Simulation summary

[DFT-PBEsol] FeCoAl2 (P4/mmm, #123) (remark: the magnetic order is undecided): net magnetic moment μ = 0.11 μB/atom
[DFT (r2SCAN)] tetragonal calcium titanate, (310) surface: surface energy = 1.27 J/m²
[r2SCAN+rVV10] Cs2LiNbTe4 (Fddd, #70): ρ = 4.47 g/cm³, decomposition energy (negative if stable) = 5 meV atom⁻¹, E_coh = 3.49 eV per atom
[DFT (r2SCAN)] Zr3Rh (I-42m, #121), (210) surface: WF = 3.71 eV
[HSE06+D3] tetragonal BiOCl (P4/nmm): formation energy per atom = -1.35 eV per atom; vs measured: formation enthalpy -1.27 eV/atom (298 K)
[DFT (r2SCAN)] Fe5Ge2 (C2/m): highest magnetic moment on any atom = 2.74 Bohr magnetons, magnetic polarization J = 1.75 T, spin polarization ratio at the Fermi energy (absolute value) = 39 %, lowest energy among non-FM spin configurations, referenced to FM = 73 meV per magnetic atom
[hybrid DFT (HSE06)] LuRuH3 (Cmcm): computed bandgap energy = 0.92 eV
[DFT (r2SCAN)] YRhGa3Ge (Cmcm, #63): shear modulus = 45 GPa, tensile modulus = 118 GPa